InGaSSe, sheet, two layers, turned 180°, Se over a hollow
functional: HSE06@PBE
calculated band gap: 1.85 eV